First-principles data

compound  functional  remark  transition-state energy E_TS for penetration (isolated-atom reference) [eV]  energy relative to an adatom on the pristine sheet (at the transition state for passing through) [eV]
one Se atom on free-standing monolayer h-BN with a single B vacancy  r²SCAN+rVV10  r2SCAN+rVV10 missed the one such barrier measured  -2.21  -1.76